Calculated properties

Within ωB97M-V/SMD//B3LYP-D4 with no outer waters, the [Ga(C₂H₃N₃)(H₂O)₅]3+ cation in aqueous media (octahedral, singlet, ligand bound by 1 ring N, protonated at ring N; ligand, in any protonation state: 1,2,4-triazole) is found to have an IAO net charge q(Ga) of 1.39 e, an intrinsic atomic orbital charge on the 1,2,4-triazole ligand of 0.35 e, a mean net charge per inner-sphere water molecule in the intrinsic atomic orbital basis of 0.25 e and an IAO charge on the most positive H of 0.457 e. Within ωB97M-V/SMD//B3LYP-D4 with no outer waters, aqueous-phase [Ga(C₂O₄)(H₂O)₄]+ (octahedral, singlet, ligand bound by 2 carboxyl O; ligand, in any protonation state: oxalate) is found to have an IAO net charge q(Ga) of 1.39 e, an intrinsic atomic orbital charge on the oxalate ligand of -1.36 e, a mean net charge per inner-sphere water molecule in the intrinsic atomic orbital basis of 0.24 e and an IAO charge on the most positive H of 0.457 e.